DFT results

Crystal	Symmetry	Method	Remark	Enthalpy of mixing ΔH_mix from the C2/m end members Li5SbO5 and Na5SbO5 [meV per atom]
Na2Li3SbO5	Cm	RPA@r²SCAN	-	51.82
Na3Li2SbO5	Cm	r²SCAN50	doubtful: it includes the strain energy of another functional's geometry	39.92